Simulation summary

At the r2SCAN shifted to the HSE06 gap level, trigonal bismuth trifluoride shows a refractive index at 589 nm (across c) of 1.90 and a refractive index at 589 nm (along c) of 1.91. In experiments on BiF3 (cubic, Fm-3m), the refractive index is 1.74 (at 589 nm). In experiments on BiF3 (phase not stated), the refractive index is 1.74 (at 589 nm). According to r2SCAN+U shifted to the HSE06 gap, Na2Mn(SO4)2 in No. 15 has a refractive index at 589 nm (at 4° from c) of 1.60, a refractive index at 589 nm (along b) of 1.61 and a refractive index at 589 nm (nearly perpendicular to the bc plane) of 1.61. According to r2SCAN shifted to the HSE06 gap, orthorhombic perovskite GdRhO3 has a refractive index at 589 nm (along a) of 2.97, a refractive index at 589 nm (along b) of 2.78 and a refractive index at 589 nm (along c) of 2.86. At the r2SCAN+rVV10 shifted to the HSE06 gap level, Ba4AsPCl2 in No. 10 shows a refractive index at 589 nm (along b) of 2.68, a refractive index at 589 nm (along a) of 2.68 and a refractive index at 589 nm (perpendicular to the ab plane) of 2.70. According to r2SCAN shifted to the HSE06 gap, Ca3ZnGe5O14 in No. 150 has a refractive index at 589 nm (across c) of 1.79 and a refractive index at 589 nm (along c) of 1.84. At the r2SCAN+U+rVV10 shifted to the HSE06 gap level, CsErVBr6 in No. 149 shows a refractive index at 589 nm (across c) of 1.77 and a refractive index at 589 nm (along c) of 1.75. According to r2SCAN+rVV10 shifted to the HSE06 gap, Ag2Zn2Cl7 in No. 12 has a refractive index at 589 nm (along b) of 1.32, a refractive index at 589 nm (at 54° from c) of 1.61 and a refractive index at 589 nm (at 36° from a) of 1.72. According to r2SCAN shifted to the HSE06 gap, Na3In3RuO8 in R-3m has a refractive index at 589 nm (across c) of 2.07 and a refractive index at 589 nm (along c) of 1.86. At the r2SCAN shifted to the HSE06 gap level, cobalt diarsenide (CoAs2) in No. 14 shows a refractive index at 589 nm (at 53° from a) of 4.71, a refractive index at 589 nm (along b) of 5.14 and a refractive index at 589 nm (at 27° from c) of 5.32. At the r2SCAN shifted to the HSE06 gap level, GdBiCu2O2Se2 in No. 99 shows a refractive index at 589 nm (across c) of 3.30 and a refractive index at 589 nm (along c) of 3.36. At the r2SCAN+rVV10 shifted to the HSE06 gap level, KTlSn2Br6 in No. 146 shows a refractive index at 589 nm (across c) of 2.31 and a refractive index at 589 nm (along c) of 2.21. According to r2SCAN+U shifted to the HSE06 gap, AcMo(BO3)2 in No. 148 has a refractive index at 589 nm (across c) of 1.94 and a refractive index at 589 nm (along c) of 1.86.